First-principles data

According to r²SCAN+rVV10, polar orthorhombic (Pca21) ZrO2 with In on 6.25% of the cation sites and compensating vacancies on 1.56% of the O sites (stress-free, one quasi-random Zr30In2O63 cell) has a mean Born effective charge on In atoms of 3.66 e, a mean Born effective charge on Zr atoms of 5.34 e and a mean Born effective charge on O atoms of -2.66 e.
According to r²SCAN+rVV10, polar orthorhombic ZrO2 (space group 29) with cation-site In at 6.25% and compensating O vacancies on 1.56% of the O sublattice ((001) film, equibiaxial strain +2%, one SQS realization, cell contents Zr30In2O63) has a mean Born effective charge on In atoms of 3.65 e, a mean Born effective charge on Zr atoms of 5.33 e and a mean Born effective charge on O atoms of -2.66 e.